- SrPtZn(100) surface (P4/nmm, tetragonal), film thickness 8.7 Å: GAM (remark: doubtful) DOS near EF (about ±0.2 eV) 0.473 states/eV per atom
- SrCuGe (P4/nmm), neutral Ge interstitial, 24-atom cell: HISS DOS near EF (about ±0.4 eV) 0.304 states/eV per atom
- Mg5Si3 (I4/mcm, tetragonal), Pb_Si center (5-fold site), 16.7% Pb doping: DFT (PBEsol) lattice constant a 6.895 Å, c lattice constant 13.53 Å, avg. dopant–NN distance 2.652 Å, relative change in mean atomic volume 4.836 %
- ordered Ge3.5Si2.5C (R3m, rhombohedral): DFT (PBEsol) bulk modulus 90 GPa
- Ta8Mo (I4/mmm, tetragonal), C_i (q = 0) center, 27-atom supercell, referenced to the pure elements: r²SCAN+SOC (remark: doubtful: it includes the strain energy of another functional's geometry) formation energy -1.16 eV
- BaLaTe2 (P4/mmm, tetragonal), S_Te center (next to 4 Ba and 2 La), on 1 of 16 sublattice sites: r2SCAN meta-GGA DOS near EF (about ±0.4 eV) 0.536 states/eV per atom
- TiPd4 (I4/m, tetragonal): PBEsol+DMFT highest long-lived on-site d-electron moment in the paramagnetic (PM) phase 0.288 μB, maximum instantaneous local moment of a d shell 1.600 μB, m*/m_band 1.185
- Fe2Ni3 (C2/m, monoclinic): r2SCAN meta-GGA cell volume per atom 11.1 Å3/atom